Computed values

- orthorhombic Hf2Zr4Sn2Ge (space group Amm2): WC (remark: doubtful: it includes the strain energy of another functional's geometry) enthalpy of mixing ΔH_mix from the P-62m end members Hf6Sn2Ge and Zr6Sn2Ge -24.31 meV atom⁻¹